Simulation summary

- amorphous oxide with a metal composition of In:Ga:Zn = 1:3:6, O atom (bonded to 2 In and 2 Zn; 2.65 Å from the defect) at interstitial H (charge -1; as H on metal; nearest metals Zn at 1.6 Å, Zn at 1.6 Å, In at 2.7 Å, Zn at 3.1 Å and Zn at 3.2 Å): r²SCAN (remark: not checked against measurements; a learned potential made the glass; usually not the lowest form at this charge; includes a lasting rearrangement of the glass; without the cell's charged background, about 0.2 eV higher per unit of positive charge; with the core hole its sign may differ) initial-state O 1s binding-energy shift (relative to its element's mean in the defect-free film) -0.18 eV, initial-state O 1s binding-energy shift (relative to the same atom without the defect) -0.06 eV